Simulation summary

r²SCAN predicts that LiAgAl2Se4 (space group I-42m, No. 121) has a bulk modulus of 50 GPa.
GGA-PBEsol predicts that NiWP2 (space group P63/mmc, No. 194) has a bulk modulus of 217 GPa.
SevenNet-l3i5 (machine-learned potential) predicts that TaNiCu2 (space group Pmmn, No. 59) has a bulk modulus of 172 GPa.
PET-OMat-S (machine-learned potential) gives Ni3In2Te2 (space group C2/m, No. 12) a bulk modulus of 74 GPa.
GGA-PBEsol gives Zr2N2O (space group I4/mmm, No. 139) a bulk modulus of 157 GPa.
MACE-MPA-0 (machine-learned potential) predicts that TaPt3 (space group I4/mmm, No. 139) has a bulk modulus of 286 GPa.
MACE-MPA-0 (machine-learned potential) gives HfTi2N3 (space group P21/m, No. 11) a bulk modulus of 254 GPa.
GGA-PBEsol predicts that B5PAs3Sb (space group R3m) has a bulk modulus of 136 GPa.
GGA-PBEsol gives LaPtGaSi (space group Cmcm) a bulk modulus of 111 GPa.
r²SCAN predicts that VCu3 (space group Fm-3m, No. 225) has a bulk modulus of 180 GPa.
r2SCAN+D3(BJ) predicts that Ca6SO2I6 (space group P-31m, No. 162) has a bulk modulus of 25 GPa.
GGA-PBEsol predicts that Hf4GaGeSi2 (space group P-6m2, No. 187) has a bulk modulus of 117 GPa.